H trapped at a vacancy of Co in CoSi2 (Fm-3m) (H next to 2 Si) was studied in DFT (r2SCAN) (remark: not checked against measurements), where its binding energy of interstitial hydrogen to the vacancy excluding ZPE (positive for attraction) equals 0.40 eV and its binding energy Eb between the vacancy and the H interstitial (zero-point vibrations included, positive if binding is favourable) equals 0.45 eV.